Computed values

compound  case  theory  remark  vertical emission energy for radiative electron capture at charge state +1 [eV]  vertical optical ionization energy, electron to the conduction band, initial charge state 0 [eV]  vertical emission energy for radiative hole capture at charge state 0 [eV]  vertical optical transition energy for hole ionization at q = +1 [eV]
silicon  nearest-neighbor Se_Si–Te_Si pair, total magnetic moment 1 μB for q = +1 and 0 μB for q = 0  DFT (r2SCAN)  depends on the cell's size; such energies were too low in their lab check  0.06  0.09  0.69  0.71